Simulation summary

5L MoSe₂ (AbA/CaC/AbA/BcB/CaC), sites labeled bottom to top, uppercase for anions and lowercase for cations
functional: rev-vdW-DF2
remark: not checked against measurements
avg. ESP at layer 2 atoms minus avg. ESP at layer 1 atoms (bottom-up numbering): 61.2 mV
avg. ESP at layer 3 atoms minus avg. ESP at layer 2 atoms (bottom-up numbering): -52.5 mV
avg. ESP at layer 4 atoms minus avg. ESP at layer 3 atoms (bottom-up numbering): -54.7 mV
avg. ESP at layer 5 atoms minus avg. ESP at layer 4 atoms (bottom-up numbering): -63.3 mV

a 6-layer stack of MoS2 in AbA BcB AbA BcB CaC AbA stacking, sites lettered from the bottom, anions in capitals
functional: HSE06 on r²SCAN+rVV10 geometries
remark: not checked against measurements
avg. ESP at layer 2 atoms minus avg. ESP at layer 1 atoms (bottom-up numbering): -42.2 mV
avg. ESP at layer 3 atoms minus avg. ESP at layer 2 atoms (bottom-up numbering): 49.9 mV
avg. ESP at layer 4 atoms minus avg. ESP at layer 3 atoms (bottom-up numbering): -51.0 mV
avg. ESP at layer 5 atoms minus avg. ESP at layer 4 atoms (bottom-up numbering): -51.8 mV
avg. ESP at layer 6 atoms minus avg. ESP at layer 5 atoms (bottom-up numbering): -56.8 mV